crystal; symmetry; case; functional; cell volume per atom [Å³/atom]
TiWO5 (titanium tungsten oxide); #26; +2% isotropic strain within the (001) plane; PET-OMAD-S (machine-learned potential); 17.1